Q: What does r2SCAN ΔSCF give for a hydrogen interstitial defect paired with carbon at the oxygen position in c-indium(III) oxide (charge -1, atom: O with 4 In at 2.09 to 2.36 Å, 2.8 Å from the defect) (remark: such values missed their lab check)?
A: The O 1s core-level shift relative to the perfect crystal is -0.79 eV, the initial-state component of the oxygen 1s XPS chemical shift, referenced to the defect-free host is -0.72 eV and the final-state contribution to the O 1s core-level shift relative to the perfect crystal is -0.07 eV.

Q: What does r2SCAN + Landauer transport give for the tantalum impurity in the Σ = 5 (001) twist grain boundary of bcc molybdenum (Mo-site substitution, solute areal density 2.01 nm⁻²) (remark: this method missed its lab check on pure metals' clean boundaries; may not be converged)?
A: The solute-induced increase in specific grain boundary resistance is 0.060 fΩ m², the ASR (area-specific resistance) is 1.17 fΩ m², the mean electron reflection probability is 59.2 % and the area-normalised Landauer conductance, G/A is 0.5047 ×10¹⁵ S/m².